Simulation summary

Ga-Zn-O in the amorphous phase (Ga:Zn at. ratio 2:1), H atom (neighbours Zn at 1.64 Å (which has 3 O), Ga at 1.69 Å (4 O); nearest O at 2.31 and 2.52 Å) at an O vacancy holding one H (charge +1; as H on metal; the missing O was bonded to 2 Ga and 1 Zn; nearest metals Ga at 1.6 Å, Zn at 1.9 Å, Ga at 2.1 Å, Zn at 3.4 Å and Zn at 3.7 Å); HSE06 on r2SCAN geometries (remark: such values missed their lab check, which had only other elements; a learned potential made the glass); C_Q(²H): 0.068 MHz; η (EFG): 0.55